Computed values

B<sub>2</sub>Al<sub>2</sub>NP<sub>3</sub> [C2] by DFT-LDA → calculated band gap 0.2 eV
PdIrGeSi [P4mm] by SG4 → density of states within about 0.2 eV of the Fermi level 0.476 states/eV per atom, mean Fermi velocity 5.025 10⁵ m/s
HfMnCu<sub>3</sub>Zn [R3m] by LAK (remark: not the ground state; doubtful: it includes the strain energy of another functional's geometry) → energy of mixing from HfCu4Zn and HfMn4Zn in the F-43m structure -73.35 meV/atom
KBrI<sub>2</sub> [P6<sub>3</sub>/mmc] by DFT-LDA → mean electron mass 0.62 m_e
SrBaNBr [R-3m] by DFT-LDA → lowest optical phonon at the zone centre (negative if imaginary) 39.41 cm⁻¹
In<sub>2</sub>AlGaAs<sub>2</sub>Sb<sub>2</sub> [Pm] by r²SCAN (remark: doubtful: the gap is so narrow that the bands may be inverted) → hole mass (harmonic mean over directions) 0.071 m_e
AlSiCN [P3m1], +2.4% biaxial strain in the (0001) plane by GGA-PBEsol → energy relative to the unstrained cell 18.56 meV/atom, mean in-plane stress, positive in tension 11.48 GPa
MgCd<sub>2</sub>BeS<sub>4</sub> [Pm] by SevenNet-0 (machine-learned potential) (remark: without LO-TO splitting) → top optical phonon 474 cm-1
Ti3AsN [P63/mmc] by r²SCAN → energy of formation -1.0 eV/atom
Ir2CuNi [I-4m2] by r²SCAN+rVV10 → volume 13 Å³/atom
Ga4P3Sb [P-43m] by SOGGA11 → volume 22 Å³/atom
W3NbC4 [Cmm2] by PET-MAD-S 1.6 (machine-learned potential) → bulk modulus 297 GPa
LiBaOH [P4/nmm] by r²SCAN → energy of formation -1.7 eV/atom
Ta<sub>4</sub>AgPd<sub>5</sub> [Cmmm] by PET-OMat-S (machine-learned potential) → energy of formation -0.2 eV/atom
Mg<sub>2</sub>SnGeS<sub>6</sub> [R3] by GW (G0W0@HSE06) → calculated smallest direct gap 2.643 eV
YZnPO [R-3m] by r²SCAN → energy of formation -2.1 eV/atom